{"compound": "monoclinic francium manganese chloride (Fr3Mn2Cl8)", "space_group": "#12", "method": "r2SCAN+U+rVV10", "magnetic moment [μB per atom]": 0.7}
{"compound": "orthorhombic cesium strontium scandium fluoride (CsSrScF6)", "space_group": "#74", "method": "hybrid DFT (HSE06)", "calculated least direct gap [eV]": 8.45, "calculated band gap with spin-orbit coupling [eV]": 8.44}
{"compound": "tetragonal intermetallic Pd2AuAl2", "space_group": "#127", "method": "DFT (r2SCAN)", "states at Fermi level with spin-orbit coupling [per eV per atom]": 0.29}
{"compound": "orthorhombic aluminum tin sulfide (Al2Sn2S5)", "space_group": "#33", "method": "DFT (r2SCAN)", "elastic constant (C11) [GPa]": 57.8, "elastic constant (C12) [GPa]": 7.5, "elastic constant (C13) [GPa]": 14.8, "elastic constant (C22) [GPa]": 48.9, "elastic constant (C23) [GPa]": 18.4, "elastic constant (C33) [GPa]": 50.6}
{"compound": "monoclinic bismuth nickel indium oxide (Bi2NiInO6)", "space_group": "#7", "method": "r2SCAN+U", "magnetic moment [μB per atom]": 0.0}
{"compound": "orthorhombic barium copper magnesium telluride (BaCuMgTe3)", "space_group": "#63", "method": "r2SCAN+rVV10", "states at the Fermi level [per eV per atom]": 0.50}
{"compound": "tetragonal sodium osmium oxide (NaOsO4)", "space_group": "#88", "method": "DFT (r2SCAN)", "mean spins with what they induce (Os) [μB]": 0.82}
{"compound": "monoclinic titanium zinc carbide (Ti8ZnC4)", "space_group": "#12", "method": "DFT (r2SCAN)", "formation energy [eV per atom]": -0.7}
{"compound": "monoclinic potassium thallium barium fluoride (KTlBa2F8)", "space_group": "#10", "method": "DFT (r2SCAN)", "electron density of states mass [m_e]": 1.2, "effective density of conduction states at 300 K [per cm³]": 3.4e+19, "distance to the next conduction band [eV]": 3.72, "hole mass [m_e]": 4.8, "hole density of states mass [m_e]": 9.8, "effective density of valence states at 300 K [per cm³]": 7.7e+20}
{"compound": "trigonal Cl2 Cu3 H6 O6 Zn1", "space_group": "#164", "method": "r2SCAN+U+rVV10", "field gradient Vzz (H) [×10²¹ V/m²]": 3.88, "field gradient's asymmetry (H)": 0.00, "quadrupole coupling size (H) [MHz]": 0.268, "highest NQR line (H) [MHz]": 0.201, "field gradient Vzz (Cl) [×10²¹ V/m²]": 3.47, "field gradient's asymmetry (Cl)": 0.00}
{"compound": "triclinic Br1 F6 Hg1 P1", "space_group": "#1", "method": "r2SCAN+rVV10", "field gradient Vzz (P) [×10²¹ V/m²]": -0.83, "field gradient's asymmetry (P)": 0.22, "field gradient Vzz (Br) [×10²¹ V/m²]": 50.0, "field gradient's asymmetry (Br)": 0.87, "quadrupole coupling size (Br) [MHz]": 374, "highest NQR line (Br) [MHz]": 209}
{"compound": "monoclinic strontium indium germanide (Sr2In3Ge)", "space_group": "#8", "method": "DFT (r2SCAN)", "electrons per atom (filled shells, In 5s)": 1.3, "band centre from the Fermi level (filled shells, In 5s) [eV]": -5.53, "electrons per atom (filled shells, In 5p)": 2.3, "band centre from the Fermi level (filled shells, In 5p) [eV]": -2.54, "electrons per atom (filled shells, Ge 4s)": 1.5, "band centre from the Fermi level (filled shells, Ge 4s) [eV]": -8.30}
{"compound": "Au2F5", "space_group": "C2/c", "method": "hybrid DFT (HSE06)", "sizes of the largest moments within atomic spheres (Au) [μB]": 0.26}
{"compound": "EuSbO4", "space_group": "P21/c", "method": "DFT (r2SCAN)", "effective density of valence states at 300 K [per cm³]": 4.2e+20, "distance to the next valence band of its spin [eV]": 0.00, "distance to the valence top of the other spin [eV]": 0.77}
{"compound": "tetragonal copper magnesium aluminum oxide (CuMg30AlO32)", "space_group": "#123", "method": "hybrid DFT (HSE06)", "calculated band gap [eV]": 3.4}
{"compound": "tetragonal Cl2 I2 Rb2 Sn1", "space_group": "#139", "method": "r2SCAN + spin-orbit coupling", "valence spin splitting [meV]": 0.00, "valence spin splitting coefficient α [eV Å]": 0.00, "conduction spin splitting [meV]": 0.00, "conduction spin splitting coefficient α [eV Å]": 0.00}
{"compound": "CdInPuBr6", "space_group": "P-31c", "method": "r2SCAN+rVV10", "nearest neighbours (Cd–Br) [Å]": 2.78, "nearest neighbours (Pu–Br) [Å]": 2.88, "nearest neighbours (In–Br) [Å]": 3.22}
{"compound": "L12 ErAl3", "method": "DFT (r2SCAN)", "volume [Å³ per atom]": 19}
{"compound": "rhombohedral sodium indium neptunium chloride (Na2InNpCl6)", "space_group": "#146", "method": "r2SCAN+U", "electrons per atom (filled shells, Cl 3p)": 5.5, "band centre from the valence band top (filled shells, Cl 3p) [eV]": -3.09}
{"compound": "hexagonal Ge1 P3 Rh6 Sc1", "space_group": "#174", "method": "DFT (r2SCAN)", "plasma frequency [eV]": 2.15, "rms Fermi velocity [×10⁵ m/s]": 2.38, "resistivity times mean free path [×10⁻¹⁶ Ω m²]": 28.4, "lowest plasma frequency [eV]": 1.62, "highest plasma frequency [eV]": 2.94, "resistivity times mean free path along best axis [×10⁻¹⁶ Ω m²]": 16.1}
{"compound": "cubic barium lanthanum niobium oxide (Ba2LaNbO6)", "space_group": "#225", "method": "DFT (r2SCAN)", "energy above hull [meV/atom]": 26, "cohesive energy [eV/atom]": 6.42, "density [g/cm³]": 6.08}
{"compound": "trigonal sodium bismuth magnesium chloride (NaBiMgCl6)", "space_group": "#163", "method": "r2SCAN + spin-orbit coupling", "r2SCAN gap with the coupling [eV]": 3.37}
{"compound": "LaSc4In5", "space_group": "P4/mmm", "method": "DFT (r2SCAN)", "field gradient Vzz (La) [×10²¹ V/m²]": -6.88, "field gradient's asymmetry (La)": 0.00, "quadrupole coupling size (La) [MHz]": 34.2, "highest NQR line (La) [MHz]": 7.34}
{"compound": "Ca2Sc2Sn2O", "space_group": "I4/mmm", "method": "DFT (r2SCAN)", "electrons per atom (filled shells, O 2p)": 5.1, "band centre from the Fermi level (filled shells, O 2p) [eV]": -5.79}